First-principles data

an orthorhombic LiScAu(110) slab (Cmcm, no. 63) was studied in r2SCAN+rVV10, where its work function Φ equals 2.7 eV.
K5InSe4 (Pbca) (temperature: 300) was studied in Boltzmann equation in r2SCAN+rVV10, where its mean relative phonon linewidth at room temperature (dispersion-corrected r2SCAN) equals 5.6 % and its wave-like tunneling fraction of the lattice thermal conductivity at room temperature from r2SCAN with van der Waals corrections equals 62 %.
Within r2SCAN meta-GGA, orthorhombic AlSbO4 (Cmmm, no. 65) (temperature: 300) is found to have a largest eigenvalue of κ_lat (r2SCAN, phonon BTE, T = 300 K) of 58.38 W/(m·K), a κL (avg., isotopically pure, 300 K, r2SCAN-BTE) of 44.40 W/(m·K), a r2SCAN BTE 4ph share of heat-carrying phonon scattering at room temperature of 2.5 %, a MFP below which phonons contribute 50% of κ_lat at room temperature (r²SCAN, BTE) of 72.6 nm, an a-axis lattice thermal conductivity at room temperature (r2SCAN, phonon BTE) of 27.74 W/(m·K) and a lattice thermal conductivity along the b axis at room temperature (BTE, r2SCAN) of 45.66 W/(m·K).
Sc4O5F2 (I4cm) was studied in r2SCAN meta-GGA, where its G equals 66 GPa and its E-modulus equals 172 GPa.
Within DFT (PBEsol), a tetragonal Pd2Ag11Zn7(115) slab (P4/mmm, no. 123) is found to have a surface energy σ of 1.1 J/m^2.
monoclinic Na2Tl12TiNb6O24 (C2/m, no. 12) was studied in HSE06 hybrid DFT, where its calculated VBM–CBM gap equals 3.3 eV.
Within HSE06 hybrid DFT, monoclinic CsRb4SnP3 (P21/c, no. 14) is found to have a calculated VBM–CBM gap of 1.5 eV.
tetragonal Mg5Ag2Sb4 (I-4, no. 82) was studied in r2SCAN meta-GGA, where its V/N equals 27 Å³ per atom.
Within r2SCAN+rVV10, orthorhombic Mg2ZnAs2 (Fdd2, no. 43) is found to have a calculated VBM–CBM gap of 0.4 eV.
AgCuGeSe3 (Cc) was studied in r2SCAN meta-GGA, where its enthalpy of formation equals -0.3 eV per atom.
tetragonal Zr3Nb4In (P4/mmm, no. 123) was studied in r2SCAN+rVV10, where its V/N equals 20 Å³ per atom.
Within Boltzmann equation in PET-MAD, on a structure that the potential relaxed and DFT didn't, rhombohedral KAg3Sn4Si6As12 (R3m, no. 160) (temperature: 300) is found to have a direction-averaged lattice thermal conductivity at room temperature from the phonon BTE with a machine-learning interatomic potential of 1.49 W/(m·K), a lattice contribution to the thermal conductivity at room temperature, maximum over all directions (Boltzmann transport, machine-learnt potential) of 1.51 W/(m·K), a lowest directional lattice thermal conductivity at room temperature from the Boltzmann transport equation with a machine-learning interatomic potential of 1.45 W/(m·K), a ratio of maximum to minimum directional lattice thermal conductivity at room temperature from the Boltzmann transport equation with a machine learning interatomic potential of 1.04, a MLIP-BTE average κ_lat at room temperature with no isotope scattering of 1.51 W/(m·K) and an avg. phonon linewidth/frequency (300 K, BTE, ML potential) of 1.28 %.
hexagonal Pb3Sn (P63/mmc, no. 194) was studied in linear response in PBEsol, where its λep equals 1.31.
DyCu2BS4 (P3121) (temperature: 300) was studied in r2SCAN meta-GGA, where its c-axis phonon thermal conductivity κph at room temperature (Boltzmann transport equation, r²SCAN meta-GGA) equals 0.74 W/(m·K).
Within r2SCAN meta-GGA, hexagonal Ti2InB2 (P-6m2, no. 187) is found to have a G of 128 GPa and an E-modulus of 301 GPa.
monoclinic LiCaCuSiS4 (Pc, no. 7) was studied in r2SCAN meta-GGA, where its maximum electromechanical coupling coefficient k_t² equals 7.5 %, its largest d33 over all crystal orientations equals 19.6 pC/N, its maximum longitudinal piezoelectric stress coefficient equals 0.79 C/m2, its max. clamped-film piezoelectric constant e31,f equals 1.14 C/m2, its piezoelectric voltage coefficient g33 along the direction of its maximum equals 162.1 mV m/N and its maximum energy harvesting figure of merit e31,f²/ε equals 12.5 GPa.
Within r2SCAN meta-GGA, the (310) surface of MnPtO4 (I41md) (remark: may be polar) is found to have a surface energy σ of 1.6 J/m^2.
rhombohedral Ba4PbBi3O12 (R-3, no. 148) was studied in r2SCAN+rVV10, from the optical spectrum, where its free-carrier plasma frequency ωp equals 2.40 eV.
Within r2SCAN+rVV10, KAgSe2 (Imma) is found to have a magnetic moment of 0.0 Bohr magnetons per atom.
rhombohedral Li3Ti3VPt4In4 (R3m, no. 160) was studied in r2SCAN+rVV10, where its V/N equals 16 Å³ per atom.
monoclinic CrMoSe4 (Pm, no. 6) was studied in r2SCAN+rVV10, where its bulk modulus B equals 43 GPa.
orthorhombic KICl2 (Pnma, no. 62) was studied in G0W0@r2SCAN (with r2SCAN's spin-orbit coupling added), where its calculated G0W0+SOC direct band gap equals 4.45 eV and its calculated G0W0+SOC direct–fundamental gap difference equals 0.06 eV.
hexagonal LiNbTe2 (P63/mmc, no. 194) was studied in r2SCAN meta-GGA, where its crystallographic density Dx equals 6.42 g/cm^3, its decomposition energy ΔEd (compound minus competing phases) equals 23 meV atom⁻¹ and its E_coh equals 3.91 eV per atom.
Within DFT (PBEsol), trigonal Ta2MoCN2 (P3m1, no. 156) is found to have a G of 242 GPa and an E-modulus of 593 GPa.
tetragonal Ge2Si (P43212, no. 96) was studied in r2SCANh, where its enthalpy of formation equals 0.2 eV per atom.
Mo3Re2Si3 (I4/m) was studied in r2SCAN meta-GGA, where its enthalpy of formation equals -0.3 eV per atom.
Within HSE06 hybrid DFT, monoclinic SnGeTe2 (Cc, no. 9) is found to have a calculated minimum direct band gap of 0.72 eV.
Within r2SCAN meta-GGA, cubic PaMn2 (Fd-3m, no. 227) is found to have an enthalpy of formation of 0.0 eV per atom.
Within optB88-vdW, monoclinic In3Se4 (C2/m, no. 12) is found to have a V/N of 26 Å³ per atom.
Within r2SCAN meta-GGA, the (001) surface of Pd4ZnAl3 (P4/mmm) is found to have a surface energy σ of 1.5 J/m^2.
tetragonal ZnBe3Te4 (I-42m, no. 121) was studied in HSE06 hybrid DFT, where its calculated VBM–CBM gap equals 2.7 eV.
a rhombohedral Zr3B4N(10-14) slab (R-3m, no. 166) was studied in DFT (PBEsol), where its surface energy σ equals 3.2 J/m^2.